Simulation summary

Task: estimate the DFT (r2SCAN) result for HfNbC in R3m.
Answer: volume 15.2 Å³/atom